Calculated properties

compound & symmetry & system & theory & remark & result \\
\hline
LiCdPO4 & Pnma & -0.75% uniaxial strain along [100] & GGA-PBEsol & - & effective mass of electrons 0.44 m_e \\
trimolybdenum silicide (Mo$_{3}$Si) & Fm$\bar{3}$m & in the unit cell of Fe$_{3}$Si & PET-OMat-S (machine-learned potential) & without LO-TO splitting & maximum zone-center phonon frequency (no LO-TO splitting) 509 cm⁻¹ \\
Cu$_{6}$Zn intermetallic & R$\bar{3}$m & (0001)-plane biaxial strain: -1.5% & GGA-PBE & - & DOS near E$_{F}$ (about ±0.2 eV) 0.280 states/eV per atom \\
GeBiSbTe4 & - & atomically thin sheet & DFT-LDA & doubtful & electron affinity χ 4.29 eV \\
Cu$_{7}$Zn intermetallic & P2/m & - & SevenNet-0 (machine-learned potential) & - & atomic volume 12.1 Å³/atom \\
NbReS4 & P-6m2 & - & r2SCAN+rVV10 & - & net magnetic moment μ 0.06 μB/atom \\
Pt7NiGeSi7 & Pm & - & PET-OMat-S (machine-learned potential) & without LO-TO splitting & maximum zone-center phonon frequency (no LO-TO splitting) 415 cm⁻¹ \\
CaLaAl$_{8}$ intermetallic & Cmmm & - & PET-OMat-S (machine-learned potential) & - & bulk modulus K 62 GPa \\
PbSiCS & - & atomically thin sheet & WC & doubtful & electron affinity χ 3.91 eV \\
ordered Ba$_{0.5}$Ca$_{0.5}$ & Pm$\bar{3}$m & - & r²SCAN & - & lowest optical phonon frequency at Γ (imaginary shown as negative) 124.5 cm⁻¹ \\
In$_{3}$NiSn intermetallic & Cm & - & GGA-PBE & - & atomic volume 23.6 Å³/atom \\
Ruddlesden–Popper Sr$_{4}$V$_{3}$O$_{10}$ & - & (001)-plane biaxial strain: +1% & DFT-LDA & - & DOS near E$_{F}$ (about ±0.4 eV) 0.352 states/eV per atom; degree of spin polarisation around E$_{F}$ 14.94 %; largest local magnetic moment (spin contribution) 0.261 μB \\
scandium indium oxide ScInO$_{3}$ & R3c & - & GGA-PBEsol & - & mass density 5.657 g cm⁻³; average nearest-neighbor distance ⟨d$_{NN}$⟩ 2.074 angstrom; cell parameter a 5.410 angstrom; cell parameter along the c axis 14.44 angstrom; average Sc-site bond length (6 nearest neighbors) 2.128 angstrom \\
WSn$_{3}$S$_{7}$Se & - & atomically thin sheet & GGA-PBEsol & - & DOS near E$_{F}$ (about ±0.2 eV) 0.362 states/eV per atom \\
barium zirconium titanium oxide Ba$_{3}$ZrTi$_{2}$O$_{9}$ & Cmm2 & under 5 GPa & GGA-PBEsol & - & theoretical minimum direct band gap 2.407 eV \\
chromium molybdenum carbide CrMoC$_{2}$ & P4/mmm & - & GGA-PBE & - & DOS near E$_{F}$ (about ±0.2 eV) 0.514 states/eV per atom; mean Fermi velocity ⟨v$_{F}$⟩ 3.727 10⁵ m/s; degree of spin polarisation around E$_{F}$ 11.80 %; largest local magnetic moment (spin contribution) 1.955 μB \\